Simulation summary

With PBEsol, we obtain for cubic TaRhPb [F-43m] an electron band mass of 0.27 m_0.